Q: What does r2SCAN meta-GGA give for a freestanding 0.76 nm (100) film of Rh (space group #225) (4 atomic layers, with 6.9 O atoms/nm² adsorbed in an ordered layer on the top face)?
A: The relaxed d_1,2 (top layer = 1) is 1.942 Å, the relaxed d_2,3 (top layer = 1) is 1.888 Å and the relaxed d_3,4 (top layer = 1) is 1.821 Å.

Q: What does r2SCAN meta-GGA give for a freestanding 1.09 nm (110) film of Ir (space group #225) (8 atomic layers, with 9.5 F atoms/nm² adsorbed in an ordered layer on the top face) (remark: magnetic here, unlike the bulk, perhaps spuriously)?
A: The relaxed d_1,2 (top layer = 1) is 1.227 Å, the relaxed d_2,3 (top layer = 1) is 1.400 Å and the relaxed d_3,4 (top layer = 1) is 1.411 Å.